Computed values

## barium vanadium lead oxide (BaV2PbO6) (P4/mmm, No. 123)
HSE06 results
net moment: 0.20 μB/atom

## manganese nickel germanide (MnNiGe) (P6_3/mmc, No. 194), AFM ↑↓↑↓
HSE06 results
net moment: 0.00 μB/atom

## C6H15Cl3CuN2O (Pna2_1, No. 33), under 0.5 GPa pressure
rVV10 results
net moment: 0.04 μB/atom

## cobalt copper oxide (CoCuO4) (Cmmm, No. 65), at the lattice parameters of IrCuO4
revTPSS results
net moment: 0.51 μB/atom

## Fe4Co8In3Ga intermetallic (Pm-3m, No. 221)
PBEsol results
net moment: 1.27 μB/atom

## magnesioferrite (MgFe2O4)
LDA results
remark: not the ground state
net moment: 1.11 μB/atom
experimental value: saturation moment per atom = 0.157 μB (spinel, 0 K)

## manganese boride (MnB4) (Immm, No. 71)
r2SCAN results
net moment: 0.13 μB/atom

## gadolinium vanadium oxide (GdVO4) (I4_1/amd, No. 141), under biaxial strain of +1.5% in the (100) plane
HSE06 results
net moment: 1.17 μB/atom

## Fe3CoNi2 intermetallic (C2/m, No. 12), at the lattice parameters of Fe3CoPd2
rVV10 results
net moment: 1.79 μB/atom

## GdZn2SiGe (P4/nmm)
SCAN+rVV10 results
net moment: 1.43 μB/atom

## Mo3Co4Sn2 (P-3m1), +2.25% shear strain between [1-100] and [0001]
PBEsol results
net moment: 0.59 μB/atom

## chromium mercury nitride (Cr2HgN) (Pmmn, No. 59)
optB86b-vdW results
net moment: 0.62 μB/atom

## RbCrVCl6 (P-31c), +1% biaxial strain in the (0001) plane
HSE06 results
net moment: 0.67 μB/atom

## Cr2GeN (P63/mmc), on the lattice of Ti2GeN
PBEsol results
net moment: 0.41 μB/atom

## MnCu3Te2Se2 (Cmm2, No. 35)
HSE06 results
net moment: 0.26 μB/atom

## TaFe (Pm-3m), spins up-up-down-down
mTASK results
net moment: 0.00 μB/atom

## PtNi6Ge (P-6m2), spins ferromagnetic
rMS-RPBEl results
net moment: 0.38 μB/atom

## CoPt2Cu2Al intermetallic (Fmm2, No. 42), under 12 GPa pressure
LDA results
net moment: 0.13 μB/atom

## CoPt2Ni8 intermetallic (C2/m, No. 12), under biaxial strain of +0.5% in the (010) plane
r2SCAN results
net moment: 0.77 μB/atom

## lithium neptunium sulfide (Li3NpS4) (Pmmm, No. 47)
PBEsol results
net moment: 0.25 μB/atom

## zinc nickel oxide (ZnNiO2) (R3m, No. 160), parallel spin alignment
BEEF-vdW results
net moment: 0.50 μB/atom

## Fe4Ni8In3Ga intermetallic (Pm-3m, No. 221)
r2SCAN results
net moment: 0.92 μB/atom

## Sc3CoIn2 intermetallic (P4/mmm, No. 123), under 15 GPa pressure
WC results
net moment: 0.00 μB/atom

## Ti4CoCu intermetallic (P4/mmm, No. 123), under biaxial strain of +1% in the (110) plane
r2SCAN results
net moment: 0.12 μB/atom